{"formula": "Ge2Hf3O16Si2Sn", "sg": "C2", "xc": "SevenNet-l3i5 (machine-learned potential)", "bulk modulus [GPa]": 209}
{"formula": "Fe2AsI", "sg": "P-6m2", "xc": "MACE-MPA-0 (machine-learned potential)", "bulk modulus [GPa]": 48}
{"formula": "GeN8Si2SnZn4", "sg": "P1", "xc": "PET-OMat-S (machine-learned potential)", "bulk modulus [GPa]": 163}
{"formula": "In5P4As", "sg": "Imm2", "xc": "SevenNet-0 (machine-learned potential)", "bulk modulus [GPa]": 55}
{"formula": "BaNb2O6", "sg": "P-31m", "xc": "GGA-PBE", "bulk modulus [GPa]": 87}
{"formula": "AlC2V", "sg": "P3m1", "xc": "MACE-MPA-0 (machine-learned potential)", "bulk modulus [GPa]": 157}
{"formula": "ordered GaSb0.25P0.75", "sg": "P-43m", "xc": "PBE+D3", "bulk modulus [GPa]": 69}
{"formula": "CsRbSe4Te", "sg": "Cm", "xc": "GGA-PBEsol", "bulk modulus [GPa]": 16}